ordered MgSe0.2S0.8 (space group I4/mmm, No. 139) by r2SCANh => calculated min. direct gap 3.95 eV, ρ 3.01 g/cm3, E_hull (compound itself excluded from the hull) 13 meV/atom
Li2Se2 (space group P63/mmc, No. 194) by HSE06 => calculated min. direct gap 1.17 eV, calculated Eg^SOC 1.02 eV, ρ 3.68 g/cm3, E_hull (compound itself excluded from the hull) 63 meV/atom
Sn5Se4 (space group P21/c, No. 14) by HSE06 => calculated min. direct gap 0.76 eV
Mg2SnSiP4 (space group I-4, No. 82) by HSE06 => calculated min. direct gap 2.34 eV, calculated Eg^SOC 2.33 eV
ferroelectric LiTaO3 (space group R3c, No. 161) by r2SCAN+rVV10 => calculated min. direct gap 4.41 eV; vs measured: smallest direct gap 4.9 eV (298 K)
CuHgInTe3 (space group Cm, No. 8) by HSE06 => calculated min. direct gap 0.53 eV, calculated Eg^SOC 0.31 eV
BiScSe3 (space group P21/m, No. 11) by HSE06 => calculated min. direct gap 1.90 eV, calculated Eg^SOC 0.84 eV
pyrochlore Sm2Zr2O7 by HSE06 (remark: 4f levels left out) => calculated min. direct gap 4.89 eV, calculated Eg^SOC 4.84 eV
MgHfN2 (space group R-3m, No. 166), NSP calculation by r2SCAN => calculated min. direct gap 2.77 eV
Na4P2S6 (space group C2/m) by HSE06 => calculated min. direct gap 4.20 eV
tetragonal PbTiO3 (space group P4mm, No. 99) by HSE06 => calculated min. direct gap 3.58 eV, calculated Eg^SOC 2.91 eV
LiTa3O8 (space group C2/c) by HSE06 => calculated min. direct gap 5.09 eV